A film with its surfaces parallel to the (0001) planes of Al₂O₃ (about 13 Å thick, with Sc for the outermost Al) was studied in LDA, where its IP equals 3.21 eV. A substitutional zinc impurity at the nickel site in CoNi₂Si₆ in P-3m1, trigonal (1 in 8) was studied in PBEsol, where its DOS within ~0.4 eV of E_F equals 0.262 states/eV per atom. Within PBE0@PBE, a (11-20)-oriented PbSnSeTe surface in R3m, rhombohedral (8.9 Å film) is found to have a calculated band gap E_g of 1.90 eV. A substitutional antimony impurity at the silicon site in SrAlSi in P-6m2, hexagonal (1 in 8) was studied in r²SCAN, where its a equals 4.290 angstrom, its unit-cell edge length c equals 4.772 angstrom, its avg. dopant–NN distance (3 neighbors) equals 2.646 angstrom and its lattice volume change on a per-atom basis equals 1.733 %. Within PBE+D3(BJ), a sheet of ZrSSe in P63mc (1 layer) is found to have a mean nearest-neighbour (NN) spacing of 2.617 angstrom, a thickness between the outermost atoms of 3.262 angstrom and an a of 3.597 angstrom. Within PBE, a free-standing 2D crystal of ZrSnSe₄ in P2/m, monoclinic (2 layers) is found to have an E_vac − E_F of 5.77 eV. Within r²SCAN, KNaMg₂F₆ in P4/mmm, tetragonal is found to have an a of 3.935 angstrom and a unit-cell edge length c of 7.866 angstrom. elpasolite Cs₂AgSbCl₆ was studied in PET-MAD-S 1.6+D3(BJ) (machine-learned potential), where its formation energy per atom equals -1.58 eV atom⁻¹.